First-principles data

Within DFT-PBEsol, tetragonal germanium diselenide (I-42d) (+1.5% biaxial strain in the (110) plane) is found to have a lowest ω_opt(Γ) (< 0 if imaginary) of 43.90 cm-1, an average ε∞ of 8.083 and a mean long-wavelength refractive index of 2.843. In experiments on unstrained GeSe2 (phase not stated), the refractive index is 2.83 (at 589 nm, middle principal value).

orthorhombic magnesium metastannate (Cmcm) was studied in HSE06+BSE, where its 589 nm refractive index with excitonic contributions included equals 2.016.

hexagonal Sc3PdAl3Si2 (P-62m) was studied in DFT-PBEsol, where its intrinsic resistivity at 300 K equals 38.5 μΩ-cm.

Within vdW-DF3-opt2, orthorhombic Y2HfNiCu2Al3 (Amm2) is found to have a volume of 17.5 Å³/atom.

trigonal BaLaCd2Sn2 (P-3m1) was studied in DFT-PBEsol, where its lowest ω_opt(Γ) (< 0 if imaginary) equals 33.12 cm-1, its phonon-limited basal-plane resistivity at 300 K equals 61.00 μΩ-cm, its phonon contribution to the c-axis resistivity at 300 K equals 475.0 μΩ-cm, its electron-phonon coupling strength λ equals 0.597 and its electron mean free path λ (300 K) equals 3.349 nm.

orthorhombic La3Al2 (Immm) was studied in DFT-PBEsol, where its lowest ω_opt(Γ) (< 0 if imaginary) equals -39.47 cm-1.

CuAgHgSiTe4 (I-4) was studied in DFT-PBEsol, where its formation energy per atom equals -0.08 eV/atom.

Within DFT (LDA), tetragonal Ti2Ge (P4/nmm) is found to have a formation energy per atom of -0.67 eV/atom.